Crystal  Case  Functional  Remark  Harmonic wavenumber [cm⁻¹]
OH-terminated α-cristobalite SiO2(101) with 4.9 single Si-OH groups per nm²  band of the symmetric Ru-C stretch of CH bonded to two C and Ru (mixed with the skeletal bend at Ru bonded to seven C and O; one mode per cell) at the reacting site after the step O-H* + RuCpEt(CO)2 → O-Ru(C5H5)(CO)2* + C2H6, supercell cross-section 1.6 nm²  rev-vdW-DF2  such values missed their lab check in r2SCAN+rVV10; the product may have lower forms; less sure, as it couples to atoms that were held  304